non-crystalline SiO<sub>2</sub> carrying 4.1 Si-CH<sub>3</sub> terminations per nm² of surface, O atom (in C5H10O2; bonded to H and C) of reacted tBuCOOH (turned into C6H13O2 (with CH3 from the slab, on Si)), areal coverage of 0.69 per square nanometer / HSE06 ΔSCF on r2SCAN+rVV10 geometries (remark: its lab check passed, but had no case like this; one small patch, and a learned potential made the glass; other products may be lower) / core-level O 1s binding energy (from the vacuum level of the adsorbate-free surface, calibrated to one measured line): 537.81 eV / core-level O 1s binding-energy shift (relative to the substrate's own line): 0.54 eV